DFT results

Formula & Symmetry & System & Functional & Remark & Result \\
\hline
model native oxide of Cu: Cu$_2$O(100), bridging OH coverage 5.6 per nm² & - & reaction Mo(C6H6)2 → C12H11Mo* + H* (by C-H scission), in-plane cell area 1.43 nm², pressure of the gas 10 Pa & transition-state theory on optB88-vdW//r2SCAN+rVV10 & r2SCAN+rVV10 missed its lab check on sticking probabilities; a lower path may exist & Arrhenius activation energy E$_a$ with the adsorbed state as initial state, T = 250 °C 1.51 eV; decadic logarithm of the rate coefficient in s⁻¹ for reaction out of the adsorbed state at 250 °C -1.5; log10(k_−1/s⁻¹) for the reverse step at 250 °C -1.7 \\
m-hafnia & - & S replacing O (S$_{O}$), charge +1, spin 1/2, on the O site with 3 Hf at a mean 2.08 Å, about C1 symmetry, nucleus: Hf with 6 O at 2.06 to 2.17 Å and 1 S at 2.44 Å, 2.44 Å from the atom with the most spin & DFT-HSE06 & this charge is never the stable one; the isotropic part lacks core polarization & Hf-177 isotropic HFCC -13.9 MHz; axial part (A∥ − A$_{iso}$)/2 of the ¹⁷⁷Hf hyperfine tensor -0.72 MHz \\
CH$_2$NH on the Si/Ti-terminated C54 TiSi$_2$(131) surface (a < b < c setting) & - & - & rev-vdW-DF2 & - & ΔE$_{ZPE}$,ads 0.09 eV; net atoms-in-molecules (AIM) charge of the adsorbate -1.36 e; ΔΦ$_{ads}$ at an area of 1.11 nm² per adsorbate -0.40 eV; largest harmonic frequency of the adsorbed species 3343 cm⁻¹ \\
diamond cubic silicon & Fd$\bar{3}$m & Se-O pair (Se$_{Si}$–O$_{i}$), charge 0, Cs symmetry, local vibrational mode: the highest of 2, an asymmetric Si-O-Si stretch & DFT-r2SCAN & - & fraction of the mode's kinetic energy localized on the defect's O atom 0.80; fraction of the mode's kinetic energy on a Si atom 1.61 Å from the defect's O atom 0.12; fraction of the mode's kinetic energy on a Si atom 1.63 Å from the defect's O atom 0.08; angle between ⟨111⟩ and the displacement of the defect O atom 3 degrees \\
gaseous Mo(HCOO)(OH)I2 & - & - & ωB97M-V//ωB97X-D3(BJ) & the singlet is spin-contaminated, so the true gap may be twice this & E$_S$ − E$_T$ 34.9 kJ/mol \\
the asymmetric 60° grain boundary (3 1 -12)/(0 0 1) in D023 Al3Zr & - & - & PBEsol + Landauer transport & the same calculation in r2SCAN missed its lab check on pure metals' clean boundaries & Sharvin-corrected specific resistance 3.72 fΩ m²; 1 − T̄ for electrons incident from the (3 1 $\bar{1}$2) grain (T̄ = mean transmission probability) 61.3 %; 1 − T̄ for electrons incident from the (0 0 1) grain (T̄ = mean transmission probability) 49.4 %; area-normalised Landauer conductance, G/A 0.1489 ×10¹⁵ S/m² \\
gas-phase reaction TiCp(NMe2)3 + NH3 → TiCp(NH2)(NMe2)2 + HNMe2 & - & - & ωB97M(2)//PBE0-D3(BJ) & not checked against measurements; the barrier from the reactants' complex may be much higher & one-step enthalpic barrier at 298 K, measured from the isolated reactants 69.3 kJ/mol \\
breakdown of CHCO already adsorbed on ruthenium (10$\bar{1}$5) into CH* and CO* & - & - & harmonic transition-state theory on RPBE//rev-vdW-DF2 & - & log10 of the forward rate coefficient in s⁻¹ at 200 °C 11.2; log10 of the forward rate coefficient in s⁻¹ at 300 °C 11.6; log10 of the forward rate coefficient in s⁻¹ at 400 °C 12.0; 300 °C reverse rate constant per site at unit coverages, log10(k/s⁻¹) 5.2 \\
2H-molybdenum ditelluride & P6$_3$/mmc & Ru replacing Mo (Ru$_{Mo}$) & r2SCAN+rVV10 with HSE06 band edges & a lower state may be missing & minimum stable charge state -1 e \\
corundum (aluminum oxide) & - & Sr replacing Al (Sr$_{Al}$), net charge -1, off-centre Sr in the optimised geometry & DFT-r2SCAN & - & Sr self-force constant along the softest principal axis 11.6 eV/Å²; Sr self-force constant in the principal direction of intermediate stiffness 30.1 eV/Å²; Sr self-force constant along the stiffest principal axis 30.1 eV/Å² \\
platinum dialuminide & Fm$\bar{3}$m & O$_{i}$ diffusion & DFT-r2SCAN & not checked against measurements; a lower, broken-up form of the interstitial isn't counted & 3D migration energy barrier E$_m$ without zero-point correction 0.25 eV; ZPE-corrected migration barrier for 3D diffusion 0.23 eV \\
reaction RhO(OH)(g) + e⁻ → Rh(OH)⁺(g) + O⁻(g) + e⁻ & - & - & CCSD(T)//ωB97X-D3(BJ) & not checked against measurements; some of this molecule's thresholds have a large triples correction; a ground state's spin is unsure & thermochemical onset at 0 K 11.31 eV \\